Computed values

## monoclinic AlGa4InSb6 in P2, substitutional Te impurity at the Sb site (next to 1 Al, 2 Ga and 1 In), sublattice concentration 1/24
HSE06 results
calculated highest occupied to lowest unoccupied eigenvalue gap: 0.000 eV

## BaAu8Zn4 in C2/m, Pt substituting for Au (14-fold site), 1 in 16
PBEsol results
average DOS within approximately ±0.4 eV of the Fermi level: 0.292 states/eV per atom

## monoclinic Al2GaInP2Sb2 in Cm
PBEsol results
formation energy per atom: -0.17 eV per atom

## Sr2Ir2O7 in Fd-3m
SOGGA11 results
average DOS within approximately ±0.4 eV of the Fermi level: 0.770 states/eV per atom
max. atomic spin moment m_s: 0.001 μ_B

## (10-10) trigonal Ag3Mg4Pd2 surface in P-3m1, 11.7 Å thin film
HSE06 results
average DOS within approximately ±0.2 eV of the Fermi level: 0.330 states/eV per atom

## rhombohedral CoGeO6Tl2 in R3, substitutional Pb impurity at the Tl site (site 2 of 2), sublattice concentration 1/8
r2SCAN results
remark: doubtful: two programs disagree under PBEsol
average DOS within approximately ±0.4 eV of the Fermi level: 0.211 states/eV per atom
spin polarization near the Fermi level: -82.42 %
total magnetic moment per cell: 13 μ_B

## tetragonal Al3BaMg in I-4m2, substitutional In impurity at the Mg site, sublattice concentration 1/9
r2SCAN results
cell length a: 4.628 Å
unit-cell edge length c: 11.75 Å
average distance from the dopant site to its 4 nearest neighbors: 2.801 Å
relative change in mean atomic volume: -0.168 %

## Al3Fe4, slab cut parallel to the (001) plane, roughly 10 Å in thickness, a {100} face of the cubic parent, outermost aluminum substituted with silicon
PBEsol+DMFT results
largest persistent d-electron local moment in the paramagnet: 1.481 μ_B
largest instantaneous d-shell magnetic moment: 2.106 μ_B

## Au3Cu2 in C2/m, (001) surface, 8.9 Å film
HSE06 results
remark: doubtful: it includes the strain energy of another functional's geometry
surface energy per unit area: 1.08 J/m²
experiment: Cu0.4Au0.6 (alloy): mean surface energy = 0.91 J/m² (1123 K)

## monoclinic S10Sn2Ti2Zr in C2/m
r2SCAN+D3(BJ) results
electron effective mass: 0.61 mₑ

## (101) tetragonal Al4Co5Ta surface in P4/mmm, 8.2 Å thin film
r2SCAN results
surface energy per unit area: 2.71 J/m²

## rhombohedral KS2Sm in R-3m, substitutional Y impurity at the Sm site, sublattice concentration 1/7
PBEsol results
average DOS within approximately ±0.4 eV of the Fermi level: 1.455 states/eV per atom
spin polarization near the Fermi level: 99.77 %
total magnetic moment per cell: 30 μ_B
max. atomic spin moment m_s: 5.219 μ_B

## (10-10) trigonal CN2Zr6 surface in P-31m, 14.7 Å thin film
r2SCAN results
nearest-neighbor distance averaged over all atoms: 2.218 Å
slab thickness between the outermost nuclei: 13.11 Å
min. internuclear distance: 2.086 Å

## monoclinic MnPt2Se6 in C2/m, 2D sheet, 1L nanosheet
r2SCAN+rVV10 results
max. atomic spin moment m_s: 3.348 μ_B

## (10-10) rhombohedral Al2Co3Mo3 surface in R32, 6.0 Å thin film
PBEsol results
calculated electronic band gap: 0.00 eV

## orthorhombic MgTe3Zn2 in Cmc21, neutral Mg vacancy, 24-atom simulation cell
LDA results
remark: doubtful
total magnetic moment per cell: 0.307 μ_B
max. atomic spin moment m_s: 0.141 μ_B

## orthorhombic In6La5Sr in Immm, neutral La on the In site (next to 6 In, 6 La and 2 Sr), 24-atom simulation cell
r2SCAN results
average DOS within approximately ±0.4 eV of the Fermi level: 0.759 states/eV per atom

## antimony trisulfide (Sb2S3), neutral Sb on the S site (2-fold site) in a sheet, 30-atom simulation cell
PBEsol results
remark: doubtful
VBM depth below vacuum: 4.96 eV

## (11-20) trigonal N4Ta2TiW surface in P3m1, 7.2 Å thin film
r2SCAN results
surface energy per unit area: 3.05 J/m²

## filled skutterudite Ge12Pt4Th, neutral interstitial Th, 34-site supercell, all Δμ = 0 relative to the elemental phases
SCAN+rVV10 results
remark: doubtful: it includes the strain energy of another functional's geometry
E_form: -0.49 eV

## (100) tetragonal Al2FeMn surface in I-4m2, 5.4 Å thin film
MACE-MPA-0 (machine-learned potential) results
surface energy per unit area: 1.90 J/m²

## Mn7Fe in Fm-3m
BEEF-vdW results
average DOS within approximately ±0.4 eV of the Fermi level: 1.523 states/eV per atom
max. atomic spin moment m_s: 0.000 μ_B

## orthorhombic Ca2Ir3P4Rh in C222, substitutional As impurity at the P site (site 1 of 3), sublattice concentration 1/12
r2SCAN results
cell length a: 5.841 Å
cell length b: 5.845 Å
unit-cell edge length c: 9.537 Å
average distance from the dopant site to its 4 nearest neighbors: 2.416 Å
relative change in mean atomic volume: 0.889 %

## orthorhombic CoMg2RhSb2 in Ibam
HISS results
net magnetization: 0.26 Bohr magnetons per atom

## tetragonal Ag5Al2 in I4/mmm
r2SCAN+D3(BJ)-ATM results
formation energy per atom: -0.03 eV per atom

## trigonal CdS4Te2Zn5 in P3m1, neutral Te on the Zn site (site 4 of 5), 36-atom simulation cell
DD-RSH-CAM+SOC results
calculated maximum gap around the Fermi energy: 1.196 eV
calculated highest occupied to lowest unoccupied eigenvalue gap: 1.196 eV

## Sc2HfP2 in P4/mbm
MACE-MPA-0 (machine-learned potential) results
lowest zone-centre optic mode frequency (negative when imaginary): 78.82 cm^-1

## (101) bct tin surface in I4/mmm, 7.7 Å thin film
r2SCAN+SOC results
vacuum work function: 3.92 eV
experiment: Sn (β, tetragonal, I41/amd): work function = 4.38 eV (photoelectric)

## (001) monoclinic CoO4V surface in C2/m, 5.9 Å thin film
PBEsol results
remark: doubtful
surface energy per unit area: 0.78 J/m²

## (110) cubic MoPdTi2 surface in Fm-3m, 8.8 Å thin film
HSE12s results
average DOS within approximately ±0.2 eV of the Fermi level: 0.571 states/eV per atom

## CaAu2In2 in P-1
r2SCAN results
cell length a: 4.810 Å
cell length b: 5.340 Å
unit-cell edge length c: 9.434 Å

## triclinic O14P4SrV2 in P-1, substitutional N impurity at the O site (site 5 of 7), sublattice concentration 1/28
r2SCAN results
cell length a: 4.827 Å
cell length b: 7.127 Å
unit-cell edge length c: 7.863 Å
average distance from the impurity site to its closest neighbour: 1.594 Å
relative change in mean atomic volume: 0.075 %